Task: estimate the the Boltzmann equation for a metal (r2SCAN, scaled by Ziman's formula, with PBEsol's spin-orbit correction) result for Pd$_2$AgAu$_2$ [Cmmm] (spin-orbit: if heavy).
Answer: phonon-limited resistivity at 77 K from the Ziman formula (r2SCAN, including any spin-orbit correction) 0.80 μΩ cm